GGA-PBEsol gives SrBiO3 [P21/c] (+3% biaxial strain in the (010) plane, other dimensions held) an orientationally averaged effective hole mass (harmonic average) of 1.019 m_e, an optical transition energy (median) of 2.583 eV, a strain energy per atom of 19.91 meV per atom and an average of the two in-plane principal stresses (tension taken as positive) of 6.801 GPa.

GGA-PBEsol predicts that Co3Ag7 [C2/m] has a formation energy from the elements of 0.36 eV per atom.